We ran TM on the (010) surface of RbKPt2O4 (Amm2) (4.7 Å film) (remark: doubtful) and found that its work function is 3.0 eV.
We ran SevenNet-0 (machine-learned potential) on Br substituting for O in LiNbO3-type MgTiO3 (R3c) (1 in 24) and found that its substitution energy is 5.1 eV.
When HfMn$_{2}$O$_{3}$ (P-62c) is calculated with DFT (LDA), the net moment is 1.2 μB/atom.
We ran revM06 on P$_{N}$ in orthorhombic KCN (Pmmn) (1 in 8) and found that its calculated widest gap near the Fermi level is 6.505 eV and its calculated gap between filled and empty levels is 6.505 eV.
We ran DFT (LDA) on the (11-20) surface of TiCoSi4 (R-3m) (9.0 Å film) and found that its density of states within about 0.2 eV of the Fermi level is 0.544 states/eV per atom.
When a neutral Hf-on-Pt antisite in HfPtNiZn (I-4m2) (32-atom cell) is calculated with DFT-r2SCAN, the density of states within about 0.4 eV of the Fermi level is 0.510 states/eV per atom.
When W$_{Ti}$ in TiNb$_{6}$Ga (Amm2) (1 in 4) is calculated with r2SCAN+SOC, the density of states within about 0.4 eV of the Fermi level is 0.972 states/eV per atom.
When the (100) surface of LaRh2B2N (I4/mmm) (3.9 Å film) is calculated with DFT-r2SCAN, the electron affinity is 3.9 eV.
When a Hf$_{3}$Zr$_{2}$CN$_{4}$(110) slab (I4/mmm) (4.5 Å film) is calculated with DFT-PBEsol, the work function is 2.9 eV.
We ran DFT-PBEsol on Ca$_{Mo}$ in wolframite-type NiMoO$_{4}$ (12.5% Ca) (remark: not the ground state) and found that its net spin moment of the cell is 11.92 μB and its largest spin moment on one atom is 1.404 μB.
When a TaNbCrRu(110) slab (P4mm) (4.4 Å film) is calculated with DFT-PBEsol, the density of states within about 0.2 eV of the Fermi level is 1.152 states/eV per atom, the spin polarisation near the Fermi level is -10.34 % and the largest spin moment on one atom is 0.947 μB.
When I$_{S}$ in RbTlS (P3m1) (1 in 9) is calculated with DFT-r2SCAN, the mean distance from the doped site to its 6 nearest neighbours is 3.604 Å and the change in volume per atom is 3.693 %.
We ran HSE06+D3(BJ) on Sb$_{i}^{0}$ in Bi$_{2}$InSb$_{3}$Te$_{9}$ (P3m1) (45-atom cell) (remark: doubtful: a label or description may not fit the structure that was computed) and found that its calculated gap between filled and empty levels is 0.000 eV.
When InAl7P4As4 (Pm) is calculated with DFT-HSE06, the calculated widest gap near the Fermi level is 2.343 eV and the calculated gap between filled and empty levels is 2.343 eV.
When HfZrTi2O8 (P2) is calculated with DFT-r2SCAN, the volume is 11 Å³/atom.
We ran DFT-r2SCAN on PdAuAgCu (P4mm) and found that its lattice constant a is 2.911 Å and its lattice constant c is 7.224 Å.